Calculated properties

At the GGA-PBEsol level, Pt8Ge3Si5 (Pm) (-0.5% biaxial strain in the (001) plane) shows a lattice constant a of 5.636 Å, a lattice constant b of 3.607 Å, a lattice constant c of 12.08 Å, a density of 12.98 g/cm³, a mean distance to the nearest neighbour of 2.443 Å and a shortest distance from Ge to its first shell of neighbours of 2.483 Å.